DFT results

[r²SCAN+rVV10] SV2 (space group P4/nmm): plasma frequency = 2.25 eV, rms Fermi velocity = 2.21 ×10⁵ m/s, resistivity times mean free path = 23.3 ×10⁻¹⁶ Ω m², lowest plasma frequency = 1.30 eV, highest plasma frequency = 2.59 eV, resistivity times mean free path along best axis = 17.6 ×10⁻¹⁶ Ω m²
[r²SCAN+U] AgMn2Cl6 (space group P-31m): field gradient Vzz (Ag) = -1.79 ×10²¹ V/m², field gradient's asymmetry (Ag) = 0.00, field gradient Vzz (Mn) = 0.24 ×10²¹ V/m², field gradient's asymmetry (Mn) = 0.00, quadrupole coupling size (Mn) = 1.88 MHz, highest NQR line (Mn) = 0.565 MHz